First-principles data

crystal	symmetry	system	theory	workfunction [eV]
SrCa2Au3	P4/mmm	(101) surface, 10.3 Å film	r²SCAN+SOC	2.99